r2SCAN+rVV10 predicts that K2MnZr2S6 (C2/m) has a m_e* (DOS) of 2.2 mₑ, an effective density of states for electrons at T = 300 K of 8e+19 per cm³, an E(next same-spin CB) − E(lowest CB) of 0.00 eV, an effective mass of a hole (m*_h) of 5.7 mₑ, a valence-band density-of-states effective mass of 7.5 mₑ and a VB effective density of states at 300 K of 5.1e+20 per cm³.

r2SCAN+rVV10 predicts that Cs2KCuCl6 (Fm-3m) has a m_e* (DOS) of 8.4 mₑ, an effective density of states for electrons at T = 300 K of 6.1e+20 per cm³, an E(next same-spin CB) − E(lowest CB) of 0.00 eV, an effective mass of a hole (m*_h) of 4.3 mₑ, a valence-band density-of-states effective mass of 12 mₑ and a VB effective density of states at 300 K of 9.9e+20 per cm³.

r2SCAN+rVV10 predicts that strontium diiodide (Pbca) has a m_e* (DOS) of 2.7 mₑ, an effective density of states for electrons at T = 300 K of 1.1e+20 per cm³, an energy difference between the first and second conduction bands of 0.00 eV, an effective mass of a hole (m*_h) of 2.2 mₑ, a valence-band density-of-states effective mass of 7.1 mₑ and a VB effective density of states at 300 K of 4.7e+20 per cm³.

r²SCAN predicts that Na4Pa3TaN8 (R-3m) has a m_e* (DOS) of 7.9 mₑ, an effective density of states for electrons at T = 300 K of 5.5e+20 per cm³, an energy difference between the first and second conduction bands of 0.05 eV, an effective mass of a hole (m*_h) of 0.84 mₑ, a valence-band density-of-states effective mass of 1.8 mₑ and a VB effective density of states at 300 K of 5.9e+19 per cm³.

r2SCAN+rVV10 gives Ca2PuBr6 (R-3) a m_e* (DOS) of 5.5 mₑ, an effective density of states for electrons at T = 300 K of 3.3e+20 per cm³, an E(next same-spin CB) − E(lowest CB) of 0.17 eV, a spin splitting between the conduction band edges of 0.41 eV, a valence-band density-of-states effective mass of 17 mₑ and a VB effective density of states at 300 K of 1.8e+21 per cm³.

r²SCAN predicts that Rb2CaHgF6 (Fm-3m) has a m_e* (DOS) of 0.70 mₑ, an effective density of states for electrons at T = 300 K of 1.5e+19 per cm³, an energy difference between the first and second conduction bands of 4.05 eV, an effective mass of a hole (m*_h) of 2.3 mₑ, a valence-band density-of-states effective mass of 16 mₑ and a VB effective density of states at 300 K of 1.5e+21 per cm³.

r²SCAN predicts that SrSc2F8 (C2/m) has a m_e* (DOS) of 6.9 mₑ, an effective density of states for electrons at T = 300 K of 4.6e+20 per cm³, an energy difference between the first and second conduction bands of 0.10 eV, an effective mass of a hole (m*_h) of 8.1 mₑ, a valence-band density-of-states effective mass of 7.5 mₑ and a VB effective density of states at 300 K of 5.2e+20 per cm³.

r2SCAN+U predicts that Ba2VF8 (C2/m) has a m_e* (DOS) of 10 mₑ, an effective density of states for electrons at T = 300 K of 8.5e+20 per cm³, an E(next same-spin CB) − E(lowest CB) of 0.00 eV, a spin splitting between the conduction band edges of 0.74 eV, an effective mass of a hole (m*_h) of 14 mₑ and a valence-band density-of-states effective mass of 7.3 mₑ.